DFT results

Formula  Space group  System  Theory  Result
molybdenum  Im3̄m, #229  S_Mo at the 1/2⟨111⟩ screw dislocation, Burgers vector 1/2⟨111⟩, line along ⟨111⟩, one defect per 8.1 Å of line  DFT (PBEsol)  distance from S to its nearest atom (in the bulk) 2.65 Å; Löwdin charge of S (in the bulk) -0.08 e
aluminium  Fm3̄m, #225  S solute substituting for Al at the edge dislocation with Burgers vector 1/2⟨110⟩, Burgers vector 1/2⟨110⟩, line along ⟨112⟩, glide plane (111), one defect per 9.8 Å of line  DFT (PBEsol)  distance from S to its nearest atom (at the core) 2.39 Å; Löwdin charge of S (at the core) -0.13 e; distance of its best site from the core's centre 1.5 Å; excess Voronoi volume of its best site in the clean core 7.4 %
Co  P63/mmc  S on Co's site at the basal ⟨a⟩ edge dislocation, Burgers vector 1/3⟨11-20⟩, line along ⟨1-100⟩, glide plane (0001), one defect per 8.7 Å of line  RPBE  distance from S to its nearest atom (in the bulk) 2.51 Å; Löwdin charge of S (in the bulk) -0.44 e; Hirshfeld moment of S (in the bulk) 0.08 μB